r²SCAN gives LaSb$_2$O$_4$Cl (space group P4/mmm, no. 123) an electron band mass of 0.30 m_0. GGA-PBEsol gives Hf$_2$SrBaO$_6$ (space group P4/mmm, no. 123) an electron band mass of 0.46 m_0. BEEF-vdW gives HgI (space group I4/mmm) (at 1 GPa) an electron band mass of 0.19 m_0. HSE predicts that Zr$_2$La$_2$O$_7$ (space group Fd$\bar{3}$m, no. 227) (+1.2% biaxial strain in the (111) plane) has an electron band mass of 0.84 m_0. r²SCAN predicts that Zr$_3$Ca$_4$O$_{10}$ (space group I4/mmm, no. 139) has an electron band mass of 0.55 m_0. GGA-PBEsol predicts that Li$_2$O$_8$IBr (space group I$\bar{4}$m2, no. 119) has an electron band mass of 0.83 m_0. rVV10 predicts that Ni$_2$PbBr$_6$ (space group P$\bar{3}$1m, no. 162) (remark: doubtful) has an electron band mass of 1.46 m_0. HSE06+D3(BJ) gives C$_8$H$_{20}$Cu$_2$I$_2$N$_4$S$_4$ (space group P$\bar{1}$, no. 2) (at 2 GPa) (remark: doubtful) an electron band mass of 3.77 m_0. HSE06+D3 gives C$_4$H$_4$Br$_2$ (space group P$\bar{1}$, no. 2) an electron band mass of 1.40 m_0. mTASK predicts that BiHfLaO$_6$ (space group P312, no. 149) (remark: doubtful: the run may have ended in a false, metastable or unconverged electronic or spin state) has an electron band mass of 0.87 m_0. SOGGA predicts that C22H10Cl4N2 (space group P-1) has an electron band mass of 2.28 m_0. r²SCAN+SOC predicts that TaO$_2$ (space group I4$_1$/a, no. 88) (+4.5% shear strain between [110] and [001]) has an electron band mass of 1.82 m_0. rev-vdW-DF2 predicts that Sc6SeTe8 (space group P3m1) (remark: doubtful: the gap is so narrow that the bands may be inverted) has an electron band mass of 0.46 m_0. HSE06+D3(BJ) predicts that C$_{12}$H$_{14}$Cl$_4$N$_4$O$_2$Pt (space group P$\bar{1}$, no. 2) (at 6 GPa) has an electron band mass of 2.34 m_0. GGA-PBEsol predicts that Ni$_4$SrBa$_3$O$_8$ (space group Imm2, no. 44) (+0.5% uniaxial strain along [001]) (remark: doubtful: the gap is so narrow that the bands may be inverted) has an electron band mass of 1.95 m_0. rSCAN predicts that GaAl3P3As (space group Pm) has an electron band mass of 0.35 m_0.